DFT results

Experiment gives CeAg2In (Fm-3m) an ordered moment of 0.95 μB (L21 Heusler, for Ce, 2 K, neutron diffraction). r2SCAN meta-GGA gives CeAg₂In (#225) a DOS near EF (about ±0.4 eV) of 0.683 states/eV per atom, a degree of spin polarisation around EF of 41.77 % and a highest spin magnetic moment among all atomic sites of 0.933 μ_B.

r2SCAN meta-GGA predicts that neutral v_O (next to 2 Hf) in Ba₃Hf₂VO₉ (#164) (30 atoms/cell) (remark: doubtful) has a DOS near EF (about ±0.4 eV) of 0.175 states/eV per atom.

r2SCAN meta-GGA gives Ga substituting for In in Sr6In2NF (Fm-3m) (1 in 8) a DOS near EF (about ±0.4 eV) of 0.611 states/eV per atom.

MS1 predicts that Fe5Co7 (P3m1) has a DOS near EF (about ±0.4 eV) of 0.892 states/eV per atom, a degree of spin polarisation around EF of -38.96 % and a highest spin magnetic moment among all atomic sites of 2.497 μ_B.

r2SCAN meta-GGA predicts that Sb substituting for Pd (site 2 of 2) in Pd2Al (Pnma) (1 in 16) has a DOS near EF (about ±0.4 eV) of 0.256 states/eV per atom.

PBEsol+D3(BJ) predicts that Mg_Pd in FeSi-type PdAl (with 12.5% magnesium) has a DOS near EF (about ±0.4 eV) of 0.204 states/eV per atom.

r2SCAN meta-GGA predicts that LaCuZnGa₂ (#119) has a DOS near EF (about ±0.4 eV) of 0.402 states/eV per atom.

HSE06 hybrid DFT predicts that Se_N in δ-tungsten mononitride (#187) (1 in every 18 substituted) (remark: doubtful: the cells may differ in a second way, such as a distortion that only some of them made, so their differences needn't come from the stated change) has a DOS near EF (about ±0.4 eV) of 0.346 states/eV per atom.

AM05 predicts that Ba2InTe4 (P21/m) has a DOS near EF (about ±0.4 eV) of 0.088 states/eV per atom.

HSE06 hybrid DFT gives Al_Ge in filled skutterudite BaPt₄Ge₁₂ (with 4.17% aluminum) a DOS near EF (about ±0.4 eV) of 0.399 states/eV per atom.

GAM predicts that neutral V_Co in Co₂PtNi (#123) (32 atoms/cell) has a DOS near EF (about ±0.4 eV) of 1.156 states/eV per atom, a degree of spin polarisation around EF of -74.79 %, a total magnetization of the cell of 38.09 μ_B and a highest spin magnetic moment among all atomic sites of 2.012 μ_B.

AM05 gives TiCuAl (#107) a DOS near EF (about ±0.4 eV) of 0.719 states/eV per atom.